Simulation summary

r2SCAN meta-GGA predicts that Hg2CdF6 in Cmce has a bulk modulus B of 71 GPa. r2SCAN+rVV10 gives YMg3AsP2 in P63/mmc a theoretical density of 3.01 g/cm3, an energy above the convex hull of competing phases of 234 meV/atom and a cohesive energy (E_coh) of 3.72 eV/atom. r2SCAN meta-GGA gives Ba2Mn2O5 in Ama2 an energy gain of the most stable altermagnetic configuration over the lowest non-altermagnetic one of -14.0 meV per magnetic atom. r2SCAN+rVV10 gives PdTiS2 in C2/m a total magnetic moment per atom of 0.00 μB/atom.